Calculated properties

1. Hf10Ta2Be4HgSi8Te4 [C2/m]: r2SCAN+rVV10 bulk modulus 53 GPa